{"compound": "hexagonal Y3AgSnSe7", "space_group": "P6_3", "method": "r²SCAN", "mean Ag Bader volume [Å³]": 19.4, "mean Y Bader volume [Å³]": 15.9, "mean Sn Bader volume [Å³]": 18.4, "mean Se Bader volume [Å³]": 30.2}
{"compound": "monoclinic LaBiO3", "space_group": "P2_1/c", "method": "r²SCAN", "mean La Bader volume [Å³]": 20.2, "mean Bi Bader volume [Å³]": 19.7, "mean O Bader volume [Å³]": 15.2}
{"compound": "ScIr2PdB", "space_group": "P4/mmm", "method": "r²SCAN", "mean Sc Bader volume [Å³]": 10.1, "mean Ir Bader volume [Å³]": 19.4, "mean Pd Bader volume [Å³]": 16.3, "mean B Bader volume [Å³]": 5.7}
{"compound": "orthorhombic YCo3", "space_group": "Cmcm", "method": "r²SCAN", "mean Y Bader volume [Å³]": 14.4, "mean Co Bader volume [Å³]": 14.8}
{"compound": "tetragonal AgAu5Zn8", "space_group": "I-4", "method": "r²SCAN", "mean Ag Bader volume [Å³]": 20.4, "mean Au Bader volume [Å³]": 21.5, "mean Zn Bader volume [Å³]": 12.6}
{"compound": "monoclinic Ag3ZnSn", "space_group": "P2_1/m", "method": "r²SCAN", "mean Ag Bader volume [Å³]": 18.7, "mean Zn Bader volume [Å³]": 14.4, "mean Sn Bader volume [Å³]": 23.3}
{"compound": "monoclinic NaTl2WF6", "space_group": "C2/m", "method": "r²SCAN+U", "mean Na Bader volume [Å³]": 7.5, "mean Tl Bader volume [Å³]": 27.2, "mean W Bader volume [Å³]": 13.1, "mean F Bader volume [Å³]": 14.3}
{"compound": "triclinic C15H18N2O4S", "space_group": "P-1", "method": "r²SCAN+rVV10", "mean C Bader volume [Å³]": 9.4, "mean H Bader volume [Å³]": 6.0, "mean O Bader volume [Å³]": 18.1, "mean N Bader volume [Å³]": 13.0, "mean S Bader volume [Å³]": 5.5}
{"compound": "orthorhombic Ag2AuSbS4", "space_group": "Pmn2_1", "method": "r²SCAN", "mean Ag Bader volume [Å³]": 21.2, "mean Au Bader volume [Å³]": 26.5, "mean Sb Bader volume [Å³]": 20.1, "mean S Bader volume [Å³]": 25.6}
{"compound": "rhombohedral Ba3Bi2Te2S4", "space_group": "R-3m", "method": "r²SCAN+rVV10", "mean Ba Bader volume [Å³]": 27.1, "mean Bi Bader volume [Å³]": 26.6, "mean Te Bader volume [Å³]": 42.5, "mean S Bader volume [Å³]": 34.0}
{"compound": "Na2CaP4O12", "space_group": "P4/nbm", "method": "r²SCAN", "mean Na Bader volume [Å³]": 8.2, "mean Ca Bader volume [Å³]": 11.8, "mean P Bader volume [Å³]": 2.8, "mean O Bader volume [Å³]": 15.6}
{"compound": "Rb4LuSbCl12", "space_group": "P4/mmm", "method": "r²SCAN+rVV10", "mean Rb Bader volume [Å³]": 27.8, "mean Lu Bader volume [Å³]": 12.8, "mean Sb Bader volume [Å³]": 12.2, "mean Cl Bader volume [Å³]": 31.3}
{"compound": "hexagonal BaFeO3", "space_group": "P6_3/mmc", "method": "r²SCAN+U", "mean Ba Bader volume [Å³]": 21.4, "mean Fe Bader volume [Å³]": 6.9, "mean O Bader volume [Å³]": 12.4}
{"compound": "triclinic C9H10N2O4", "space_group": "P-1", "method": "r²SCAN+rVV10", "mean C Bader volume [Å³]": 8.9, "mean H Bader volume [Å³]": 5.0, "mean O Bader volume [Å³]": 16.2, "mean N Bader volume [Å³]": 10.0}
{"compound": "cubic VRhGa2", "space_group": "Fm-3m", "method": "r²SCAN", "mean V Bader volume [Å³]": 11.0, "mean Rh Bader volume [Å³]": 18.4, "mean Ga Bader volume [Å³]": 13.3}
{"compound": "orthorhombic KSr2TaO5", "space_group": "Immm", "method": "r²SCAN", "mean K Bader volume [Å³]": 19.9, "mean Sr Bader volume [Å³]": 17.3, "mean Ta Bader volume [Å³]": 8.9, "mean O Bader volume [Å³]": 15.8}
{"compound": "Fe2Pt4Cu3", "space_group": "C2/m", "method": "r²SCAN", "mean Fe Bader volume [Å³]": 9.8, "mean Pt Bader volume [Å³]": 17.4, "mean Cu Bader volume [Å³]": 10.7}
{"compound": "CoOF3", "space_group": "C2/m", "method": "r²SCAN+U+rVV10", "mean Co Bader volume [Å³]": 7.7, "mean O Bader volume [Å³]": 12.1, "mean F Bader volume [Å³]": 12.8}
{"compound": "tetragonal RuRhPt2", "space_group": "P4mm", "method": "r²SCAN", "mean Ru Bader volume [Å³]": 13.0, "mean Rh Bader volume [Å³]": 13.5, "mean Pt Bader volume [Å³]": 15.6}
{"compound": "monoclinic ThTeO5", "space_group": "C2/c", "method": "r²SCAN", "mean Th Bader volume [Å³]": 17.8, "mean Te Bader volume [Å³]": 8.6, "mean O Bader volume [Å³]": 15.5}
{"compound": "trigonal MgNbTeO6", "space_group": "P-31c", "method": "r²SCAN", "mean Mg Bader volume [Å³]": 5.2, "mean Nb Bader volume [Å³]": 9.3, "mean Te Bader volume [Å³]": 10.5, "mean O Bader volume [Å³]": 13.8}
{"compound": "orthorhombic SmFeSb3", "space_group": "Pbcm", "method": "r²SCAN", "mean Sm Bader volume [Å³]": 19.8, "mean Fe Bader volume [Å³]": 13.3, "mean Sb Bader volume [Å³]": 29.5}
{"compound": "orthorhombic Na2AgCaBr5", "space_group": "Cmc2_1", "method": "r²SCAN+rVV10", "mean Na Bader volume [Å³]": 10.5, "mean Ag Bader volume [Å³]": 23.2, "mean Ca Bader volume [Å³]": 13.4, "mean Br Bader volume [Å³]": 40.3}
{"compound": "MoMn3Pd12", "space_group": "P4/mmm", "method": "r²SCAN", "mean Mo Bader volume [Å³]": 13.3, "mean Mn Bader volume [Å³]": 11.0, "mean Pd Bader volume [Å³]": 16.0}